DFT results

Within r2SCAN + SOC, C6H20CuMnO16 (P-1) is found to have a magnetocrystalline anisotropy constant of 0.015 MJ/m³ and a MCA energy of 0.017 meV per magnetic atom.

Within r2SCAN + SOC, CsCr(NH3)6(ClO4)2Cl2 (R-3) is found to have a magnetocrystalline anisotropy constant of -0.0022 MJ/m³ and a MCA energy of -0.0056 meV per magnetic atom.

FeAu5 intermetallic (C2/m) was studied in r2SCAN + SOC, where its magnetocrystalline anisotropy constant equals 0.53 MJ/m³ and its MCA energy equals 0.34 meV per magnetic atom.

Y2MgFeC (P4/mmm) was studied in r2SCAN + SOC, where its magnetocrystalline anisotropy constant equals 0.045 MJ/m³ and its MCA energy equals 0.027 meV per magnetic atom.

CaZrCo4P4 (calcium zirconium cobalt phosphide) (P4/mmm) was studied in r2SCAN + SOC, where its magnetocrystalline anisotropy constant equals 0.24 MJ/m³, its MCA energy equals 0.049 meV per magnetic atom, its anisotropy field equals 2.3 T, its magnetic hardness parameter κ equals 2.15 and its theoretical maximum energy product equals 13 kJ/m³.

TaCrB3 (tantalum chromium boride) (Cmcm) was studied in r2SCAN + SOC, where its magnetocrystalline anisotropy constant equals 0.44 MJ/m³ and its MCA energy equals 0.12 meV per magnetic atom.

Within r2SCAN + SOC, La2CoS (lanthanum cobalt sulfide) (Cmcm) is found to have a magnetocrystalline anisotropy constant of 0.24 MJ/m³ and a MCA energy of 0.15 meV per magnetic atom.

MgMnFe2C (magnesium manganese iron carbide) (P4/mmm) was studied in r2SCAN + SOC, where its magnetocrystalline anisotropy constant equals 0.23 MJ/m³ and its MCA energy equals 0.029 meV per magnetic atom.

Co4Zn5 intermetallic (I4/mmm) was studied in r2SCAN + SOC, where its magnetocrystalline anisotropy constant equals 0.017 MJ/m³ and its MCA energy equals 0.0030 meV per magnetic atom.

Within r2SCAN + SOC, Ni4Pt4Cu intermetallic (I4/mmm) is found to have a magnetocrystalline anisotropy constant of -7.36 MJ/m³ and a MCA energy of -1.4 meV per magnetic atom.

Within r2SCAN + SOC, AcCrUO6 (P-31c) is found to have a magnetocrystalline anisotropy constant of -0.027 MJ/m³ and a MCA energy of -0.023 meV per magnetic atom.

Within r2SCAN + SOC, Cr4Mn3 intermetallic (I4/mmm) is found to have a magnetocrystalline anisotropy constant of 0.027 MJ/m³ and a MCA energy of 0.0023 meV per magnetic atom.

VPd5Pt6 intermetallic (Immm) was studied in r2SCAN + SOC, where its magnetocrystalline anisotropy constant equals 0.81 MJ/m³ and its MCA energy equals 0.91 meV per magnetic atom.

Within r2SCAN + SOC, NbV2Mn3 intermetallic (P4/mmm) is found to have a magnetocrystalline anisotropy constant of 0.39 MJ/m³ and a MCA energy of 0.041 meV per magnetic atom.

Ti4FeRu intermetallic (Amm2) was studied in r2SCAN + SOC, where its magnetocrystalline anisotropy constant equals 0.0008 MJ/m³ and its MCA energy equals 0.0005 meV per magnetic atom.

Mn3Pd3Au2 intermetallic (Pmmm) was studied in r2SCAN + SOC, where its magnetocrystalline anisotropy constant equals 0.46 MJ/m³, its MCA energy equals 0.12 meV per magnetic atom and its anisotropy field equals 2.5 T.